{"formula": "BaPbHfZrO6", "sg": "Pmmm", "xc": "HSE03", "remark": "doubtful: it includes the strain energy of another functional's geometry", "mixing enthalpy with respect to P4/mmm Ba2HfZrO6 and P4/mmm Pb2HfZrO6 [meV atom⁻¹]": 0.445}